First-principles data

compound  symmetry  system  functional  remark  result
orthorhombic Hf1 O9 Pb3 Ti2  Cmmm  under 8 GPa pressure  HSEsol  -  computed VBM–CBM gap 3.18 eV
orthorhombic Ge2 Hf1 O8 Si1  Cmmm  uniaxially strained by +3.6% along [010]  PBEsol  -  axial stress under uniaxial loading (tensile positive) 14.58 GPa
rhombohedral Hf2 N4 Ta1 Zr1  R-3m  -  PBEsol  -  enthalpy of formation -1.76 eV per atom
tetragonal O6 Sr2 Ti1 Zr1  P4mm  -  r²SCAN  doubtful: it includes the strain energy of another functional's geometry  energy relative to the P4/mmm phase 6.24 meV atom⁻¹
orthorhombic B1 Co1 Fe1  Ima2  -  PBEsol  -  enthalpy of formation -0.35 eV per atom
tetragonal Ge1 Hf1 N8 Si4  I-4  -  PBE  -  effective mass of electrons 0.56 m₀
tetragonal Al1 Co1 Cu1 W1  P4mm  uniaxially strained by +2% along [100]  MACE-MPA-0 (machine-learned potential)  -  mean atomic volume 13.1 Å3/atom
RuIrCo  P3m1  -0.75% biaxial strain in the (0001) plane  SevenNet-l3i5 (machine-learned potential)  -  E_strained − E_unstrained 3.439 meV atom⁻¹; average in-plane stress (tensile positive) -5.670 GPa